Simulation summary

crystal  space group  system  method  remark  substitutional energy [eV]
Al₄In₂P₃As₃  P3m1  Ge-on-In substitution (next to 3 As and 1 P), 1 in 8  HSE06 hybrid DFT  doubtful: it includes the strain energy of another functional's geometry  1.28
Sn₃PbTe₄  Cmmm  Cu-on-Sn substitution (site 1 of 2), 1 in 12  SevenNet-0 (machine-learned potential)  -  0.84
Ba5Au2Ga  Fmmm  Cu substituting for Au, 1 in 8  HSE06 hybrid DFT  doubtful: it includes the strain energy of another functional's geometry  1.43
Ag2ZnSiO4  Pc  As substituting for Si, 1 in 4  r2SCAN meta-GGA  -  5.21
Ru₆MoNb  P4/mmm  Zr-on-Nb substitution, 1 in 4  r2SCAN meta-GGA  -  -0.09
CrMo₂VN₄  P6̄m2  W-on-Mo substitution, 1 in 8  HSE06 hybrid DFT  doubtful: the cell isn't fully relaxed  0.44
Pd₂P  Fm3̄m  Cu-on-Pd substitution, 1 in 16  PET-OMat-S (machine-learned potential)  -  0.67
La2Ni4AlP3  P-4m2  Zn substituting for Al, 1 in 4  optB88-vdW  doubtful: it includes the strain energy of another functional's geometry  0.51
TiCr2  Fd-3m  V substituting for Cr, 1 in 16  DFT (PBEsol)  -  0.13
hexagonal InYO₃  P6₃cm  Pb-on-In substitution, 1 in 6  HSE06 hybrid DFT  -  2.80
Al₆ZnPdSr₂  R3̄  Pb-on-Al substitution, 1 in 24  HSE06 hybrid DFT  doubtful: it includes the strain energy of another functional's geometry  0.90
AlB2-type TiB2  P6/mmm  Rh substituting for Ti, 1 in 8  DFT (PBEsol)  -  4.04
CsCl-type InPd  -  Be-on-Pd substitution, 1 in 16  PET-MAD-S 1.6 (machine-learned potential)  -  2.10
Y₂NCl₃  Pbcn  S-on-Cl substitution (3-fold site), 1 in 12  DFT (PBEsol)  -  2.82
Cd₅Pb₃S₆Te₂  Cm  P-on-S substitution (site 2 of 6), 1 in 12  DFT (PBEsol)  -  1.93
α-BiSeO₃Cl  -  Te-on-Se substitution, 1 in 4  r²SCAN+D3(BJ)  doubtful: it includes the strain energy of another functional's geometry  -0.72
In₄TlI₅  C2/m  Pb-on-In substitution (site 2 of 2), 1 in 12  PET-OMat-S (machine-learned potential)  doubtful: it relaxed to a cell whose proportions differ from the given one's by over 8%  0.48
Sn₂V₅Ti  P4̄m2  Hf-on-Ti substitution, 1 in 4  r²SCAN+SOC  -  0.54
Pt2In3  P-3m1  Y substituting for In (11-fold site), 1 in 18  rMS-RPBEl  doubtful  -1.40
ZnNiAs  F4̄3m  Pd-on-Ni substitution, 1 in 8  MACE-MPA-0 (machine-learned potential)  -  -0.21
wolframite NbInO₄  -  Al-on-In substitution, 1 in 4  DFT (PBEsol)  -  -2.93
Ba2SrCl6  P-62m  Se substituting for Cl (12-fold site), 1 in 36  AM05  doubtful: it includes the strain energy of another functional's geometry  3.67
TaTiBa₂O₆  Fm3̄m  Mo-on-Ta substitution, 1 in 4  r²SCAN+rVV10  doubtful  2.31
Ga₃InMg₄Ba₂  P4̄m2  Cd-on-Mg substitution (site 2 of 3), 1 in 16  DFT-LDA  doubtful: it includes the strain energy of another functional's geometry  -0.12